We ran DFT-PBEsol on Cs2PbF2At2 (I4/mmm) (pressurized to 1.5 GPa) and found that its V/N is 31.9 Å^3/atom.
When TiP-type MoC (pressurized to 4 GPa) is calculated with DFT (LDA), the V/N is 10.0 Å^3/atom.
When NbRu3B (Pm-3m) is calculated with DFT (r2SCAN), the V/N is 13.3 Å^3/atom.
When Ti2HfGa5 (I4mm) is calculated with DFT (LDA), the V/N is 15.7 Å^3/atom.
We ran DFT (LDA) on CaAu2GaGe (I4mm) and found that its V/N is 19.6 Å^3/atom.
When ordered Zr0.5Ti0.5Zn2 (F-43m) (biaxial ε∥ = +1.5%, (001) plane) is calculated with PET-OMat-S (machine-learned potential), the V/N is 16.3 Å^3/atom.
We ran hybrid DFT (HSE06) on HfTiPd2W2 (Imm2) and found that its V/N is 17.0 Å^3/atom.
We ran DFT-PBEsol on Zn2GeSiN4 (I-42m) and found that its V/N is 10.7 Å^3/atom.